Computed values

1. ordered Sn$_{0.5}$Ge$_{0.5}$O$_{2}$ [I4$_{1}$/a]: DFT-HSE06 computed band gap E$_{g}$ 3.1 eV
2. AlSiS [R$\bar{3}$m]: DFT-HSE06 computed band gap E$_{g}$ 1.5 eV